Simulation summary

In4Al2AsPSb4 in C2, at 3 GPa by LDA → calculated smallest direct gap 0.145 eV